Formula	Space group	Theory	Result
Cu2FeO4	Imma	r²SCAN+U, quasi-harmonic to first order	mean linear thermal expansivity α (r2SCAN+U, T = 300 K) 9.2 ppm/K; mean linear thermal expansion coefficient from 300 to 1000 K calculated with r2SCAN+U 10.8 ppm/K; thermodynamic Grüneisen parameter at room temperature from r2SCAN with a Hubbard U correction 1.31; product of volumetric thermal expansion coefficient and isothermal bulk modulus at room temperature (r2SCAN+U) 4.17 MPa/K
GaMgO₁₂P₃Ti	R3c	r²SCAN+U, quasi-harmonic to first order	mean linear thermal expansivity α (r2SCAN+U, T = 300 K) 3.4 ppm/K; mean linear thermal expansion coefficient from 300 to 1000 K calculated with r2SCAN+U 4.8 ppm/K; thermodynamic Grüneisen parameter at room temperature from r2SCAN with a Hubbard U correction 0.62; product of volumetric thermal expansion coefficient and isothermal bulk modulus at room temperature (r2SCAN+U) 1.39 MPa/K; r2SCAN+U a-axis linear CTE at room temperature 0.5 ppm/K; lattice thermal expansion coefficient (1/b)(db/dT) at room temperature from r2SCAN with a Hubbard U correction 0.5 ppm/K
Ni3(AsO4)2	Cmce	r²SCAN+U, quasi-harmonic to first order	mean linear thermal expansivity α (r2SCAN+U, T = 300 K) 7.3 ppm/K; mean linear thermal expansion coefficient from 300 to 1000 K calculated with r2SCAN+U 8.8 ppm/K; thermodynamic Grüneisen parameter at room temperature from r2SCAN with a Hubbard U correction 1.122; product of volumetric thermal expansion coefficient and isothermal bulk modulus at room temperature (r2SCAN+U) 3.21 MPa/K
MoO₃Y	Pnma	r²SCAN+U, quasi-harmonic to first order	mean linear thermal expansivity α (r2SCAN+U, T = 300 K) 7.0 ppm/K; mean linear thermal expansion coefficient from 300 to 1000 K calculated with r2SCAN+U 8.1 ppm/K; thermodynamic Grüneisen parameter at room temperature from r2SCAN with a Hubbard U correction 1.40; product of volumetric thermal expansion coefficient and isothermal bulk modulus at room temperature (r2SCAN+U) 3.71 MPa/K
Na₄NiO₄	P1̄	r²SCAN+U, quasi-harmonic to first order	mean linear thermal expansivity α (r2SCAN+U, T = 300 K) 17.0 ppm/K; mean linear thermal expansion coefficient from 300 to 1000 K calculated with r2SCAN+U 19.0 ppm/K; thermodynamic Grüneisen parameter at room temperature from r2SCAN with a Hubbard U correction 1.044; product of volumetric thermal expansion coefficient and isothermal bulk modulus at room temperature (r2SCAN+U) 2.70 MPa/K
Ba₂NiO₆U	Fm3̄m	r²SCAN+U, quasi-harmonic to first order	mean linear thermal expansivity α (r2SCAN+U, T = 300 K) 11.1 ppm/K; mean linear thermal expansion coefficient from 300 to 1000 K calculated with r2SCAN+U 12.09 ppm/K; thermodynamic Grüneisen parameter at room temperature from r2SCAN with a Hubbard U correction 1.69; product of volumetric thermal expansion coefficient and isothermal bulk modulus at room temperature (r2SCAN+U) 4.05 MPa/K
BaNd₂NiO₅	Immm	r²SCAN+U, quasi-harmonic to first order	mean linear thermal expansivity α (r2SCAN+U, T = 300 K) 13.0 ppm/K; mean linear thermal expansion coefficient from 300 to 1000 K calculated with r2SCAN+U 14.05 ppm/K; thermodynamic Grüneisen parameter at room temperature from r2SCAN with a Hubbard U correction 2.12; product of volumetric thermal expansion coefficient and isothermal bulk modulus at room temperature (r2SCAN+U) 5.02 MPa/K